DFT results

HSE06 predicts that B on Ga's site next to Mn on Ga's site in wurtzite GaN [P63mc] (charge 0, spin 2, about C1 symmetry, nucleus: Ga with 4 N at 1.92 to 1.95 Å, 3.2 Å from the atom with the most spin) (remark: the isotropic part lacks core polarization) has a smallest-magnitude principal value of the ⁶⁹Ga hyperfine tensor of 10.9 MHz, a ⁶⁹Ga A-tensor eigenvalue of intermediate magnitude of 11.8 MHz and a largest-magnitude principal value of the ⁶⁹Ga hyperfine tensor of 14.0 MHz.
HSE06 predicts that a vacant Ga site complexed with a N atom occupying a P lattice site in zinc-blende GaP [F-43m, no. 216] (charge -2, spin 1/2, about C1 symmetry, nucleus: Ga with 4 P at 2.37 to 2.41 Å, 5.58 Å from the atom with the most spin) (remark: the isotropic part lacks core polarization) has a smallest-magnitude principal value of the ⁶⁹Ga hyperfine tensor of 32.6 MHz, a ⁶⁹Ga A-tensor eigenvalue of intermediate magnitude of 35.2 MHz and a largest-magnitude principal value of the ⁶⁹Ga hyperfine tensor of 60.7 MHz.
HSE06 gives a Zn atom occupying a Ga lattice site complexed with a Li atom occupying a Ga lattice site in beta-Ga2O3 [C2/m, no. 12] (charge 0, spin 1/2, on the Ga site with 4 O at a mean 1.84 Å and the Ga site with 4 O at a mean 1.84 Å, about C1 symmetry, nucleus: Ga with 6 O at 1.96 to 2.09 Å, 3.28 Å from the atom with the most spin) (remark: the isotropic part lacks core polarization) a smallest-magnitude principal value of the ⁶⁹Ga hyperfine tensor of -29.7 MHz, a ⁶⁹Ga A-tensor eigenvalue of intermediate magnitude of -30.0 MHz and a largest-magnitude principal value of the ⁶⁹Ga hyperfine tensor of -30.7 MHz.